Computed values

With GW (G0W0@r2SCAN), we obtain for CaPbHf2O6 (space group Imm2) a calculated widest gap near the Fermi level of 4.303 eV and a calculated gap between filled and empty levels of 4.303 eV. With r2SCAN+rVV10, we obtain for the (001) surface plane of Y2OS2 (space group No. 14) (6.7 Å thin film) a calculated smallest direct gap of 2.841 eV. Calculations on Sb4Te3SeBr4 (space group No. 156) with MACE-MPA-0+D3(BJ) (machine-learned potential) yield an elastic constant C44 of 9.12 GPa, a highest zone-centre vibration of the computed cell of 188.5 cm⁻¹, an energy of mixing from SbTeBr and SbSeBr in the P3m1 structure of 3.740 meV/atom and a Poisson's ratio (Hill average) of 0.294. Calculations on the Na_V defect in L12 Ir3V (1 out of 8) with PBEsol yield a substitution energy of 3.37 eV. Calculations on ZnSr2NAs (space group No. 11) with r2SCAN yield a calculated smallest direct gap of 1.253 eV. With HSE06, we obtain for the (001) surface plane of aluminum orthovanadate (space group No. 12) (12.1 Å thin film) an electron affinity of 4.60 eV. Calculations on the Sb_Se defect (4-fold site) in Ag2SiSe3 (space group No. 14) (1 out of 12) with r2SCAN+D4 yield a net spin moment of the cell of 1 μB and a largest spin moment on one atom of 0.272 μB. Calculations on the (100) surface plane of Zr3Ca2O8 (space group No. 12) (10.5 Å thin film) with PBEsol yield a surface energy of 0.75 J/m2.